Simulation summary

| Formula | Case | Functional | Remark | Net spin on the atom (in its Voronoi cell) [electrons] |
|---|---|---|---|---|
| Si | vanadium interstitial, charge 0, spin 5/2, about Td symmetry, nucleus: Si with 4 Si at 2.31 to 2.41 Å and 1 V at 2.49 Å, 2.49 Å from the atom with the most spin, mean of 4 alike | r2SCAN on HSE06 geometries | the ground state is unsure | 0.165 |